Simulation summary

| compound | symmetry | system | method | remark | result |
|---|---|---|---|---|---|
| adsorbate-free Si(001)-(2x1) | - | band of the rock of GeH2 bonded to two Ge (mixed with the rock of GeH2 bonded to Ge; one mode per cell) at the reacting site after the step Ge2H6(g) → Ge2H5* + H* (at neighbouring atoms of two dimers in one row (bare Si and bare Ge)), simulation cell of 2.4 nm² | r2SCAN+rVV10 | not checked against measurements; the product may have lower forms; less sure, as it couples to atoms that were held | per-cell infrared absorption intensity for light polarized normal to the surface 0.1 km/mol |
| zirconium nitride | Fm$\bar{3}$m, no. 225 | shear plane (110), shear direction [1$\bar{1}$0], isotropic tension held at 2 GPa, remaining stresses relaxed, with the hydrostatically expanded crystal as the stress and strain reference | DFT (r2SCAN) | - | true stress in shear at 1.4% strain 2.81 GPa; true stress in shear at 3.5% strain 7.06 GPa; true stress in shear at 7% strain 13.9 GPa; true stress in shear at 10.5% strain 19.8 GPa |